Computed values

| Compound | System | Method | Remark | Zero-point correction to the solution energy at the most stable site (from He gas) [eV] |
|---|---|---|---|---|
| an extra He atom in amorphous Ta36Si14N50 | mean over cells | r²SCAN | not checked against measurements; a cell of the glass isn't fully settled; the glass itself settled at a site, which makes this unsure; a most stable site has a host atom moved to another place, and a lower one may have been missed; a learned potential made the glass | 0.07 |
| one additional He atom incorporated in an amorphous W₂N matrix | averaged over structural models | r²SCAN | not checked against measurements; a cell of the glass isn't fully settled; a learned potential made the glass | 0.08 |